{"compound": "amorphous SiO2 with 4.1 OH per nm², carrying the product of O-H* + Ru(cymene)(chd) → O-Ru(cymene)(chd·H)*", "system": "reaction Ru(cymene)(chd·H)* + H2 → RuH(cymene)(chd·H)* + H* (with that H on an atom that held the fragment), 1.45 nm² cell, gas at 10 Pa", "method": "transition-state theory on HSE06-D3(BJ)//r2SCAN+rVV10", "remark": "not checked against measurements; a lower path may exist; one patch of a glass that a learned potential made; the precursor's own reaction is doubtful; the slab has a lower form", "Arrhenius activation energy of the reaction from the adsorbed state (250 °C) [eV]": 1.03, "log10 of the rate constant of the reaction from the adsorbed state in s⁻¹ (250 °C)": -0.1, "log10 of the forward rate per site in s⁻¹, ignoring the reverse reaction (250 °C)": -6.3}
{"compound": "pristine (100) surface of TiN", "system": "reaction MoO2Cl2 → MoO2Cl* + Cl* at a full inhibitor layer of pyridine (bound by pyridine → C5H4N* + ½ H2; 4.5 per nm²), 1.78 nm² supercell, gas pressure 10 Pa", "method": "transition-state theory on r2SCAN+rVV10", "remark": "not checked against measurements; from a constrained structure, not a true saddle; the adsorbed precursor is ionized, so this holds only at about one per cell; the top may be a constrained point on the way into the layer; with estimated vibrations", "Arrhenius activation energy of the reaction from the adsorbed state (400 °C) [eV]": 0.51, "log10 of the prefactor of the reaction from the adsorbed state in s⁻¹ (400 °C)": 10.9, "log10 of the rate constant of the reaction from the adsorbed state in s⁻¹ (400 °C)": 7.1, "log10 of the forward rate per site in s⁻¹, ignoring the reverse reaction (400 °C)": 2.8}
{"compound": "amorphous HfO2 film surface with an areal OH density of 6.7/nm²", "system": "reaction O-H* + SiH3Cl → O-SiH3* + HCl, 1.19 nm² supercell, gas pressure 10 Pa", "method": "transition-state theory on HSE06-D3(BJ)//r2SCAN+rVV10", "remark": "r2SCAN+rVV10 missed its lab check on sticking probabilities; a lower path may exist; one patch of a glass that a learned potential made; other bonds change too", "Arrhenius activation energy of the reaction from the adsorbed state (250 °C) [eV]": 1.04, "log10 of the rate constant of the reaction from the adsorbed state in s⁻¹ (250 °C)": 3.2, "log10 of the reverse rate constant in s⁻¹ (250 °C)": 4.0, "log10 of the reaction probability per collision (250 °C)": -7.0}
{"compound": "clean Cu(100) surface", "system": "reaction Ru(EtCp)2 → C14H17Ru* + H* (by C-H scission; Ru(EtCp)2 = bis(ethylcyclopentadienyl)ruthenium) at a full inhibitor layer of (dimethylamino)trimethylsilane (bound by SiMe3(NMe2) → SiC5H14N* + ½ H2; 2.0 per nm²), less one molecule per cell,, 1.01 nm² supercell, gas pressure 10 Pa", "method": "transition-state theory on optB88-vdW//r2SCAN+rVV10", "remark": "not checked against measurements; crowded by its periodic images; with estimated vibrations", "Arrhenius activation energy of the reaction from the adsorbed state (250 °C) [eV]": 1.07, "log10 of the rate constant of the reaction from the adsorbed state in s⁻¹ (250 °C)": 3.3}
{"compound": "clean Ru(0001) surface", "system": "reaction HfCl4 → HfCl3* + Cl* at a full inhibitor layer of octylphosphonic acid (bound by OctPO3H2 → PC8H18O3* + ½ H2; 5.7 per nm²), 1.57 nm² supercell, gas pressure 10 Pa", "method": "transition-state theory on r2SCAN+rVV10", "remark": "not checked against measurements; from a constrained structure, not a true saddle; includes a rearrangement of the surface; with estimated vibrations", "Arrhenius activation energy of the reaction from the adsorbed state (250 °C) [eV]": 3.42, "log10 of the prefactor of the reaction from the adsorbed state in s⁻¹ (250 °C)": 12.0, "log10 of the rate constant of the reaction from the adsorbed state in s⁻¹ (250 °C)": -20.9, "log10 of the reaction probability per collision (250 °C)": -34.5}
{"compound": "0.50 ML O/W(110) in the (2×1) phase (3-fold hollow sites)", "system": "reaction [C6H6N]* + HfCl4 → Cl* + [C6H6N]HfCl3* at a full inhibitor layer of aniline (bound by aniline → C6H6N* + ½ H2; 3.5 per nm²), less one molecule per cell,, 1.70 nm² supercell, gas pressure 10 Pa", "method": "transition-state theory on rev-vdW-DF2//r2SCAN+rVV10", "remark": "not checked against measurements; from a constrained structure, not a true saddle; with estimated vibrations", "Arrhenius activation energy of the reaction from the adsorbed state (250 °C) [eV]": 0.35, "log10 of the rate constant of the reaction from the adsorbed state in s⁻¹ (250 °C)": 9.7, "log10 of the forward rate per site in s⁻¹, ignoring the reverse reaction (250 °C)": 1.5}